First-principles data

Ga3PAsSb (P3m1); DFT-PBEsol; lattice constant a: 4.058 Å; lattice constant c: 9.971 Å; density: 5.101 g/cm³; mean distance to the nearest neighbour: 2.439 Å